{"compound": "SiH4 adsorbed on Si-terminated PtSi(011) (axes b < a < c) precovered with 5.7 F per nm²", "system": "1.58 nm² cell", "method": "rev-vdW-DF2", "remark": "the surface itself rearranges; the layer rearranges into a lower form than its reference; it may split as it lands", "net Bader charge on the adsorbate [e]": 0.05, "work function change on adsorption [eV]": -0.14, "highest harmonic wavenumber of the adsorbate [cm-1]": 2200}
{"compound": "H2O2 adsorbed on GaN(0001) with OH on 3/4 of the top Ga atoms and H2O on the remaining 1/4", "system": "0.95 intact molecules per nm²", "method": "r2SCAN+rVV10", "remark": "the slab has an unscreened polarization field; the surface is metastable, as it has a lower form; at best metastable, as a reacted form is lower in r2SCAN+rVV10", "net Bader charge on the adsorbate [e]": -0.01, "vacuum level shift on adsorption [eV]": 0.65}